When the (100) surface of HfZrN2O (I4mm) (4.0 Å film) is calculated with r2SCAN meta-GGA, the ionisation energy is 5.13 eV.
When the (1 1 0) surface plane of CdGeN$_{2}$ (No. 122) (6.9 Å film) is calculated with r2SCAN+D3(BJ), the ionisation energy is 5.68 eV.
When the (010) surface of RbAu2PSe4 (I222) (12.0 Å film) is calculated with TM, the ionisation energy is 5.31 eV.
When the (0 1 0) surface plane of TaLaN$_{2}$O (No. 57) (11.2 Å film) is calculated with HSE06 hybrid DFT, the ionisation energy is 5.76 eV.
When the (0 1 0) surface plane of AlGa$_{2}$P$_{3}$ (No. 9) (11.6 Å film) is calculated with r2SCAN meta-GGA, the ionisation energy is 5.67 eV.
We ran GAM on the (100) surface of Ga2Al3As3Sb2 (I-4m2) (4.2 Å film) and found that its ionisation energy is 4.76 eV.
When the (110) surface of MgO2 (Pa-3) (6.8 Å film) is calculated with mBEEF, the ionisation energy is 5.63 eV.
When a two-dimensional crystal of PtHfSe$_{2}$Te$_{2}$ is calculated with DFT (PBEsol) (remark: doubtful), the ionisation energy is 4.75 eV.
We ran HSE06 hybrid DFT on the (10$\bar{1}$0) surface plane of PbZnF$_{6}$ (No. 148) (7.6 Å film) and found that its ionisation energy is 9.90 eV.
We ran r2SCAN+D3(BJ) on the (1 0 0) surface plane of ZnHg$_{2}$Te$_{3}$ (No. 119) (4.5 Å film) and found that its ionisation energy is 5.18 eV.
We ran r2SCAN meta-GGA on the (11$\bar{2}$0) surface plane of Al$_{3}$InPAs$_{3}$ (No. 160) (6.1 Å film) and found that its ionisation energy is 5.61 eV.
We ran DFT (PBEsol) on the (1 0 1) surface plane of Lu$_{2}$Ba$_{3}$O$_{6}$ (No. 139) (4.2 Å film) and found that its ionisation energy is 4.10 eV.
When the (010) surface of In3NAsSb (Cm) (8.2 Å film) is calculated with DFT (PBEsol), the ionisation energy is 4.93 eV.
When the (1 0 0) surface plane of Cu$_{2}$GeS$_{2}$Te (No. 44) (3.9 Å film) is calculated with DFT (PBEsol), the ionisation energy is 4.78 eV.
We ran r2SCAN+D3(BJ)-ATM on the (11-20) surface of SrZn2F6 (P-31m) (8.0 Å film) and found that its ionisation energy is 7.96 eV.
When the (1 0 0) surface plane of Cd$_{3}$Mg$_{2}$Te$_{5}$ (No. 44) (4.6 Å film) is calculated with DFT (PBEsol), the ionisation energy is 5.61 eV.